compound & space group & functional & result & experiment \\
\hline
h-heptachromium tricarbide & P6$_{3}$mc, No. 186 & r²SCAN & D$_{calc}$ 7.17 g/cc; energy relative to competing phases 76 meV per atom; atomisation energy per atom 4.65 eV atom⁻¹; N(E$_{F}$) 0.74 per eV per atom & Cr7C3 (hexagonal, P31c): density = 6.898 g/cm³ (calculated from X-ray cell); Cr7C3 (trigonal, P31c): cohesive energy = 5.35 eV per atom (atomization energy from thermochemical data at 298 K) \\
BeV$_{3}$Hf$_{3}$Ge$_{2}$ & P$\bar{6}$2m, No. 189 & GGA-PBEsol & D$_{calc}$ 9.96 g/cc; energy relative to competing phases 27 meV per atom; N(E$_{F}$) 0.29 per eV per atom & - \\
Na2FeAlO4 & P21 & r2SCAN+U & D$_{calc}$ 3.09 g/cc; energy relative to competing phases 15 meV per atom & - \\
Ga$_{3}$Nb$_{4}$Lu$_{2}$C$_{3}$ & Cmcm, No. 63 & r²SCAN & D$_{calc}$ 8.62 g/cc; energy relative to competing phases -3 meV per atom; atomisation energy per atom 6.16 eV atom⁻¹; N(E$_{F}$) 0.53 per eV per atom & - \\
RuW$_{3}$B$_{2}$ & Fmm2, No. 42 & r²SCAN & D$_{calc}$ 15.66 g/cc; atomisation energy per atom 7.34 eV atom⁻¹; N(E$_{F}$) 0.685 per eV per atom & - \\
Zr$_{8}$Hf$_{3}$ScCsN$_{16}$ & P$\bar{3}$m1, No. 164 & r²SCAN & D$_{calc}$ 5.17 g/cc; energy relative to competing phases 154 meV per atom; atomisation energy per atom 6.65 eV atom⁻¹ & - \\
BeB12N2 & C2/c & r2SCAN+rVV10 & D$_{calc}$ 2.61 g/cc; atomisation energy per atom 6.43 eV atom⁻¹ & - \\
TaRe3B2 & Fmm2 & r²SCAN & D$_{calc}$ 17.62 g/cc; atomisation energy per atom 7.52 eV atom⁻¹; N(E$_{F}$) 0.589 per eV per atom & - \\
ordered Ba$_{0.5}$Sr$_{0.5}$O & R$\bar{3}$m, No. 166 & r²SCAN & D$_{calc}$ 5.57 g/cc; energy relative to competing phases 23 meV per atom; atomisation energy per atom 5.21 eV atom⁻¹ & - \\
AlPtNi$_{3}$Ti & I4/mmm, No. 139 & r²SCAN & D$_{calc}$ 9.98 g/cc; energy relative to competing phases 26 meV per atom; atomisation energy per atom 5.31 eV atom⁻¹; N(E$_{F}$) 0.22 per eV per atom & - \\
Hf$_{2}$Si (dihafnium silicide) & I4/mcm, No. 140 & r²SCAN & D$_{calc}$ 11.50 g/cc; energy relative to competing phases -75 meV per atom; atomisation energy per atom 6.59 eV atom⁻¹; N(E$_{F}$) 0.38 per eV per atom & density = 11.7 g/cm³ (C16, X-ray density) \\
AlIr$_{4}$TaLi$_{2}$ & P4/mmm, No. 123 & GGA-PBEsol & D$_{calc}$ 15.41 g/cc; energy relative to competing phases 17 meV per atom; N(E$_{F}$) 0.32 per eV per atom & - \\
Ta$_{3}$Ti & Immm, No. 71 & r²SCAN & D$_{calc}$ 13.76 g/cc; energy relative to competing phases 66 meV per atom; atomisation energy per atom 7.08 eV atom⁻¹; N(E$_{F}$) 1.47 per eV per atom & - \\
Bi$_{2}$Ca$_{2}$O$_{7}$ & Fd$\bar{3}$m, No. 227 & r²SCAN & D$_{calc}$ 6.50 g/cc; energy relative to competing phases 20 meV per atom; atomisation energy per atom 4.44 eV atom⁻¹ & - \\
Ta2N3Cl & C2/m & r²SCAN & D$_{calc}$ 7.64 g/cc; energy relative to competing phases 86 meV per atom; atomisation energy per atom 6.51 eV atom⁻¹ & - \\
V$_{2}$Ta$_{5}$Ti$_{2}$Ge$_{3}$C$_{6}$ & P6$_{3}$/mmc, No. 194 & r²SCAN & D$_{calc}$ 10.33 g/cc; atomisation energy per atom 7.04 eV atom⁻¹; N(E$_{F}$) 0.40 per eV per atom & - \\